First-principles data

hydroxylated monoclinic ZrO2(-111), with 4.5 bridging OH per nm², Zr atom (bonded to 4 N, and to 2 O of the surface) of intact adsorbed Zr(NMe2)4, coverage 0.75 per nm² | r²SCAN on r²SCAN+rVV10 geometries (remark: a bond of the surface opens) | net Bader charge of the zirconium atom in the ground state 2.46 e | final-state partial charge on Zr from Bader analysis, including the charge of the core hole 2.38 e | adsorbate's uptake of Bader electrons in response to core ionisation (overstates the charge transfer) 0.30